[DFT-HSE06] cobalt(II) metasilicate orthopyroxene: calculated band gap = 4.28 eV
[DFT-HSE06] LiNp5S8 (P1): calculated band gap = 1.70 eV
[DFT-HSE06] monoclinic BiTl₃Te (P2₁/m, #11): calculated band gap = 0.00 eV
[DFT-HSE06] monoclinic CaAsO₂Br (P2₁/m, #11): calculated band gap = 4.54 eV
[DFT-HSE06] orthorhombic PuBaO₄ (Pbcm, #57): calculated band gap = 2.49 eV
[DFT-HSE06] tetragonal FeBa₂TeO₆ (I4/mmm, #139): calculated band gap = 1.71 eV
[DFT-HSE06] monoclinic FeC₆O₄Cl₂·3H₂O (C2/c, #15): calculated band gap = 1.17 eV
[r2SCAN+U+rVV10] monoclinic VMn₅Cl₁₂ (C2/m, #12): calculated band gap = 2.85 eV
[DFT-r2SCAN] monoclinic Ti₂PuLi₃Se₆ (C2/m, #12): calculated band gap = 0.00 eV
[DFT-HSE06] monoclinic NiFe (C2/m, #12): calculated band gap = 0.00 eV
[DFT-HSE06] CsCe2Cl6 (P-31m): calculated band gap = 0.77 eV
[DFT-HSE06] Rb3CeEr2S6 (C2/m) (remark: 4f levels left out): calculated band gap = 2.97 eV